1. Si2H6* dissociation to SiH3SiH2* + H* on F/Ir(211) with 12.8 F atoms/nm², surface cell area 1.09 nm²: rev-vdW-DF2 (remark: this method missed its lab check on clean surfaces' barriers; the layer rearranges into a higher form than its reference, and a lower one may exist; an adsorbate has partly split; an adsorbed state may be short-lived; the barrier may be too low, as DFT didn't follow the whole path; an earlier saddle may be higher) reverse activation barrier from the separately adsorbed products 1.41 eV
2. bare Si(100), with buckled dimers (p(2×2)), band of the Si-N stretch of N bonded to two C and Si (mixed with the N-C stretch of CH3 bonded to N; one mode per cell) at the reacting site after the step Hf(NEtMe)4 → Hf(NEtMe)3* + NEtMe*, 1.2 nm² cell: rev-vdW-DF2 (remark: the product may have lower forms) mean length of the stretching bonds 1.757 Å
3. wurtzite AlN with Mg on 25% of the cation sites and Zr on 25% of the cation sites, with the dopants confined to every second basal plane, stress-free, Al24Mg12Zr12N48 cell, lowest unconstrained path found for polarization reversal in 48 formula units: DFT-r2SCAN (remark: not checked against measurements) switching barrier 50.6 meV per formula unit
4. C out-diffusion at the stepped Rh(211) surface, C coverage 1.4 nm⁻², lowest-energy subsurface site (depth ≤ 2.15 Å) → lowest-energy adsorption site: rev-vdW-DF2 + harmonic transition-state theory (remark: this method missed its lab check) log10 of the rate constant in s⁻¹ (200 °C) 3.9, log10 of the rate constant in s⁻¹ (300 °C) 5.5, log10 of the rate constant in s⁻¹ (400 °C) 6.6
5. a single W adatom on Cu(111) with Co in a quarter of its top layer: transition-state theory on PBEsol (remark: not checked against measurements; the adatom is metastable, as it's lower once it enters or rearranges the surface; the added element's arrangement is assumed; the prefactor is assumed, and may be tenfold off) rate per path of exchange with a surface atom (25 °C) 4.7e-05 s⁻¹, rate per path of exchange with a surface atom (100 °C) 0.16 s⁻¹, rate per path of exchange with a surface atom (250 °C) 1900 s⁻¹, rate per path of exchange with a surface atom (400 °C) 370000 s⁻¹
6. substitutional germanium (Ge_In) near the interface in an amorphous HfO2-on-In3GaZn2O8 stack, both layers amorphous, 0.7 Å deep in the a-In3GaZn2O8 layer measured from interface 2, bonded to 6 O: TASK (remark: one site in one model; one charge is only metastable; the glass itself may hold the carrier; the same calculation in HSE06 missed its lab check) transition level above valence band of amorphous In3GaZn2O8 (+1/-1) 2.70 eV, transition level above valence band of amorphous In3GaZn2O8 (0/-1) 2.15 eV
7. F on O's site in amorphous In-Ga-Zn oxide (In:Ga:Zn = 1:4:1), at an O site originally bonded to Ga at 1.91 Å, Zn at 1.92 Å, In at 2.44 Å: DFT-r2SCAN (remark: a learned potential made the glass; not checked against measurements; one site in one model) Fermi level, counted upwards from the conduction band minimum, at which the ion takes two electrons and parts into a neutral O vacancy and a distant ion (charge +1) 0.56 eV
8. Mo→Ir substitution (Mo in place of Ir) at the Σ3 (112)[1-10] symmetric tilt GB in CsCl-structure IrAl, Ir-site substitution at the site of greatest compression, GB area per solute 0.88 nm²: DFT-r2SCAN (remark: not checked against measurements) segregation energy from a substitutional site in bulk IrAl (negative if bound) 0.41 eV
9. hydroxylated alpha-Al2O3 (0001) surface with 15.3 bridging OH groups per square nanometre, reaction O-H* + [Cu(iPr-amd)]2 → O-Cu2(iPr-amd)* + HiPr-amd (first ligand exchange; iPr-amd = N,N'-diisopropylacetamidinato), 1.37 nm² surface cell: r²SCAN+rVV10 (remark: not checked against measurements) adsorption energy before reaction (negative if bound) -1.67 eV, reaction energy (from the separated reactants to the separated products) 0.02 eV, reaction energy (from the separated reactants to the separated products, at the best site found) -0.06 eV, reaction energy (from the separated reactants to the adsorbed products, before desorption) -0.48 eV, desorption energy of the gaseous product 0.50 eV
10. the Pd vacancy on Si-terminated MnP-type PdSi(011), ideal cut, lowest-energy termination: RPBE + transition-state theory with r²SCAN vibrations (remark: the same calculation in r2SCAN missed its lab check on pure metals' adatoms; its lowest form is Si vacancy plus Si on Pd's site; a lower path may exist; this ideal face wouldn't be stable in equilibrium) log10 of the defect's own diffusion coefficient in cm²/s at 300 °C (across [100]) -10.4, log10 of the surface mass-transport diffusivity δD in cm³/s at 100 °C (across [100], stoichiometric crystal) -25.7, log10 of the surface mass-transport diffusivity δD in cm³/s at 300 °C (across [100], stoichiometric crystal) -20.2, log10 of the surface mass-transport diffusivity δD in cm³/s at 400 °C (across [100], stoichiometric crystal) -18.6
11. AbA–BcB–CaC–BcB–AbA–BcB-stacked 6-layer MoS2 slab, stacking listed bottom to top, anions in uppercase: optB86b-vdW (remark: not checked against measurements) mean electrostatic potential at layer 2's atoms minus layer 1's (from the bottom) -50.2 mV, mean electrostatic potential at layer 3's atoms minus layer 2's (from the bottom) -57.7 mV, mean electrostatic potential at layer 4's atoms minus layer 3's (from the bottom) 57.8 mV, mean electrostatic potential at layer 5's atoms minus layer 4's (from the bottom) 58.1 mV, mean electrostatic potential at layer 6's atoms minus layer 5's (from the bottom) -65.3 mV
12. monoclinic hafnium(IV) oxide (space group P2_1/c), zirconium–silicon complex (Zr_Hf–Si_Hf), charge -1, spin 1/2, about C1 symmetry, nucleus: O with 3 Hf at 2.07 to 2.13 Å, 2.75 Å from the atom with the most spin: PBEsol on HSE06 geometries isotropic ¹⁷O hyperfine coupling a -43.1 MHz, axial ¹⁷O hyperfine coupling b (A∥ = a + 2b) -4.63 MHz, quadrupole coupling eQVzz/h of ¹⁷O 0.70 MHz, net spin on the atom (in its Voronoi cell) 0.053 electrons
13. 2H-aluminium nitride, oxygen interstitial (O_i), total magnetization (μB): 1 for q = +1, 0 for q = 0: DD-r²SCAN (remark: the same atoms are lower as another defect; other motions may carry the capture; such barriers missed their lab check, and real ones can be far lower) Marcus capture barrier (electron capture at charge +1) 2.17 eV
14. gas-phase ligand exchange TiCpCl3 + AlCl3 → TiCl4 + AlCpCl2: ωB97M-V//ωB97X-D3(BJ) Eckart tunneling factor at the highest transition state (100 °C) 1, Eckart tunneling factor at the highest transition state (200 °C) 1, Eckart tunneling factor at the highest transition state (300 °C) 1, Eckart tunneling factor at the highest transition state (400 °C) 1
15. α-cristobalite SiO2(101) with 4.9 single silanols per nm², band of the bend of OH bonded to Hf and Si (one mode per cell) at the reacting site after the step O-H* + Hf(OEt)4 → O-Hf(OEt)3* + EtOH, 1.6 nm² cell: DFT-PBEsol (remark: not checked against measurements; the product may have lower forms; rough, from few k-points) infrared intensity (per cell, summed over both in-plane directions) 290 km/mol
16. CuAl2 (copper dialuminide) (space group I4/mcm), free-standing (110) nanofilm (thickness 4.8 nm), 45-layer slab, Al-terminated on both sides, outermost Al–Al interlayer spacing 1.35 Å before relaxation, transport along [001] at 300 K, projected onto atomic spheres: DFT-r2SCAN share of the ballistic conductance (layer 1 from the top, Al) 2.1 %, share of the ballistic conductance (layer 2 from the top, Al) 0.9 %, share of the ballistic conductance (layer 3 from the top, Cu) 4.9 %, share of the ballistic conductance (layer 4 from the top, Al) 0.9 %, share of the ballistic conductance (layer 5 from the top, Al) 2.0 %, share of the ballistic conductance (layer 6 from the top, Al) 1.0 %
17. amorphous In-Ga mixed oxide with a molar In-to-Ga ratio of 3:1, O atom (bonded to 4 In; 3.90 Å from the defect) at interstitial H (charge -1; as a hydroxyl; nearest metals In at 2.5 Å, In at 2.5 Å, In at 2.6 Å, In at 2.8 Å and In at 3.2 Å): DFT-r2SCAN (remark: not checked against measurements; a learned potential made the glass; metals trap two of the electrons, and in HSE06 such forms are almost never as stable as charge +1; includes a lasting rearrangement of the glass; without the cell's charged background, about 0.2 eV higher per unit of positive charge; with the core hole its sign may differ) initial-state O 1s binding-energy shift (relative to its element's mean in the defect-free film) -0.09 eV, initial-state O 1s binding-energy shift (relative to the same atom without the defect) -0.33 eV
18. clean GaN(10-10), surface Ga atom (bonded to 3 N, and to Cl of the adsorbate; 0.1 Å below the adsorbate-free surface's top heavy atom) beside reacted AlMe2Cl (split into CH3AlCl (on Ga and N) and CH3 (on Ga)), θ = 1.01 nm⁻²: PBEsol ΔSCF on r²SCAN+rVV10 geometries (remark: its lab check passed, but had no case like this; its calibration, in a metal, may not carry over; other products may be lower) core-level Ga 2p3/2 binding energy (from the vacuum level of the adsorbate-free surface, calibrated to one measured line) 1121.96 eV
19. (111)-oriented TiN with one NH on every N site of the next growth layer, C atom (bonded to 2 H, C and Al; one of 3 alike) of intact adsorbed AlEt3, θ = 1.08 nm⁻²: PBEsol ΔSCF on r²SCAN+rVV10 geometries (remark: its lab check passed, but had no case like this; an idealized termination; the hole is probably overscreened in this small cell) core-level C 1s binding energy (from the Fermi level, calibrated to one measured line) 283.84 eV
20. Si3H8* → SiH3SiH2* + SiH3* on Br-precovered, Si-terminated TaSi2(10-12) (7.9 Br/nm²), surface cell area 1.53 nm²: optB88-vdW//rev-vdW-DF2 (remark: the same calculation in rev-vdW-DF2 missed its lab check on clean surfaces' barriers; the layer has a lower arrangement that the search missed; the surface itself rearranges; the layer rearranges into a higher form than its reference, and a lower one may exist; may include a further rebuilding of the surface; only an estimate, as no saddle converged) energy of the transition state relative to the gas-phase reactant 2.17 eV
21. tetragonal (P42/nmc) HfO2 co-doped with 6.25 at.% Sc and 3.12 at.% Mo (cation basis), cell and ions relaxed to zero stress, single Hf29Sc2MoO64 SQS cell: r²SCAN+rVV10 mean Bader charge of Sc 2.14 e, mean Bader charge of Hf 2.74 e, mean Bader charge of Mo 2.81 e, mean Bader charge of O -1.35 e
22. a-InGaZnO (In:Ga:Zn = 1:3:2), Zn atom (with a share of the trapped electrons; neighbours O at 1.99, 2.03 and 2.18 Å; nearest metal In at 2.72 Å; 1.41 Å from the defect) at an O vacancy (charge 0; the missing O was bonded to 2 In and 2 Zn; nearest metals Zn at 1.4 Å, In at 1.8 Å, Zn at 2.3 Å, In at 3.1 Å and Zn at 3.2 Å): HSE06 ΔSCF on r²SCAN geometries (remark: not checked against measurements; a learned potential made the glass) core-level Zn 2p binding-energy shift (relative to its element's mean in the defect-free film) 0.21 eV
23. Ti5Si3 (space group P63/mcm), interstitial F, most stable site, F next to 6 Ti, F taken from HF with release of H2: r²SCAN+rVV10 on rescaled r²SCAN geometries (remark: not checked against measurements) solution energy (without zero-point energy) -1.55 eV, solution energy (with zero-point energy from r2SCAN) -1.62 eV
24. substitutional Sr on the Pb site at the 180° domain wall lying in the (110) plane of tetragonal PbTiO3, under SrTiO3 epitaxial constraint on a and b, charge state 0, defect at (0, 0, 0) in paraelectric-cell coordinates, wall area per defect 91 Å²: PBEsol on r²SCAN+rVV10 geometries (remark: not checked against measurements) barrier for the wall to step through the defect (easier direction) 0.284 eV, barrier for the wall to step through the defect (harder direction) 0.285 eV, highest overall climb for the wall to pass the defect (easier direction) 0.407 eV, highest overall climb for the wall to pass the defect (harder direction) 0.407 eV, barrier for the same area of wall without the defect 0.330 eV
25. WCl5/Pd(111), clean surface, not dissociated, surface concentration 0.95E14 cm-2: vdW-DF2 (remark: the same calculation in r2SCAN+rVV10 missed its lab check; the program warned about an electronic state) adsorption energy (negative if bound) -1.74 eV
26. cubic Y2O3 (space group Ia-3), F on O's site next to Hf on Y's site, charge -1, spin 1/2, on the Y site with 6 O at a mean 2.28 Å, about C1 symmetry, nucleus: O with 4 Y at 2.22 to 2.30 Å, 4.07 Å from the atom with the most spin: DFT-HSE06 isotropic ¹⁷O hyperfine coupling a -17.3 MHz, axial ¹⁷O hyperfine coupling b (A∥ = a + 2b) -3.78 MHz, quadrupole coupling eQVzz/h of ¹⁷O 0.93 MHz, field-gradient asymmetry η 0.79, net spin on the atom (in its Voronoi cell) 0.070 electrons, net s spin on the atom (in its PAW sphere) 0.002 electrons
27. Si–Ge bond oxidation in Si(GeH3)(OH)2-GeH3 (SiGe cluster model) by aqueous H2O2, one-step oxidation at an etchant concentration of 1 mol/L, without further explicit waters: ωB97M-V/SMD//B3LYP-D4 (remark: this method missed its lab check; ωB97M-V's barriers for Ge and SiGe are far above those from measured etch rates) gas-phase electronic part of the Gibbs energy barrier at 25 °C 86.4 kJ/mol, continuum solvation part of the Gibbs energy barrier at 25 °C 2.9 kJ/mol, zero-point part of the Gibbs energy barrier at 25 °C 1.5 kJ/mol, thermal enthalpy part of the Gibbs energy barrier at 25 °C -0.2 kJ/mol, entropic (-TΔS) part of the Gibbs energy barrier at 25 °C 42.3 kJ/mol
28. P-4m2 Si3Ge with 1.04% of the Si atoms replaced by P (3.8×10²⁰ cm⁻³), ordered alloy, neutral dopants repeated periodically, site with 4 Si neighbors, r2SCAN lattice constants of the undoped host, site symmetry -42m, SOC neglected: HSE06 on r²SCAN geometries (remark: this method missed its lab check; another form is close in energy, and other methods may prefer it; the sampled k-points may miss some valleys) Fermi level above the valence band edge 1.194 eV, optical effective mass of the electrons 0.417 m_e, unscreened plasma energy 1.12 eV
29. the reaction Hf(NH)Cl2* → Hf(HCl)NCl* on Hf/N-terminated HfN(100): rev-vdW-DF2 (remark: this method missed its lab check) activation barrier from the adsorbed reactant 3.08 eV
30. ordered Mg0.5Zn0.5O (space group Pmc2_1), lithium dopant on a magnesium site (Li_Mg), alloy with an ordered atomic arrangement: DFT-HSE06 (remark: a lower state may be missing; not checked against measurements) zero phonon line (electron capture at charge 0) 3.08 eV, relaxation energy (electron capture at charge 0) 0.94 eV, mean phonon energy (electron capture at charge 0) 53 meV, lower bound on the Huang Rhys factor (electron capture at charge 0) 17.9, classical barrier to nonradiative capture (electron capture at charge 0) 1.21 eV, emission peak if radiative (electron capture at charge 0) 2.14 eV
31. reaction MoCp(CO)2(NO)* → Mo(CO)2(NO)* + (Cp)* on Mo(321) precovered with 10.8 H per nm², surface cell area 1.67 nm²: harmonic transition-state theory on rev-vdW-DF2 (remark: this method missed its lab check on clean surfaces' barriers; the barrier may be far too high, as the path may not begin at the reactant's lowest pose; only an estimate, as no saddle converged; may be too fast, as any rise to the separated fragments isn't counted) log10 of the reaction probability per collision from the gas (300 °C, if the layer doesn't block it) 0.0
32. one chromium atom adsorbed on a 1T-phase ZrS2 monolayer: transition-state theory on HSE06//r²SCAN+rVV10 with r²SCAN+rVV10's prefactor (remark: the same calculation in r2SCAN+rVV10 missed its lab check on barriers; the program warned about an electronic state; may depend on the cell and k-mesh) rate per path of hopping in the easiest direction (25 °C) 160000 s⁻¹, rate per path of hopping in the easiest direction (100 °C) 5e+06 s⁻¹, rate per path of hopping in the easiest direction (250 °C) 2.6e+08 s⁻¹, rate per path of hopping in the easiest direction (400 °C) 2.4e+09 s⁻¹